Calculated properties

a-InGaZnO4 (low density, 5.24 g/cc), Ga atom (with a share of the trapped electrons; neighbours O at 1.81 and 1.94 Å; H at 1.82 Å; nearest metal In at 2.61 Å; 1.72 Å from the defect) at an O vacancy holding one H (charge -1; as H on metal; the missing O was bonded to 2 Ga and 1 Zn; nearest metals Ga at 1.7 Å, Ga at 1.8 Å, Zn at 3.1 Å, Zn at 3.3 Å and In at 3.4 Å) by LAK on r²SCAN geometries (remark: such values missed their lab check; a learned potential made the glass; metals trap two of the electrons, and in HSE06 such forms are almost never as stable as charge +1) -> ⁷¹Ga QCC (C_Q) -34.2 MHz, electric-field-gradient (EFG) asymmetry η 0.80